First-principles data

crystal  symmetry  method  result
Al3GaN4  Amm2  MACE-MPA-0 (machine-learned potential)  highest phonon frequency at q = 0 for the cell used in the calculation 792.9 cm⁻¹; mixing energy relative to GaN and AlN in the P42/mnm structure 2.937 meV atom⁻¹
Mg5CdO6  P-6m2  SevenNet-0 (machine-learned potential)  formation energy -2.35 eV atom⁻¹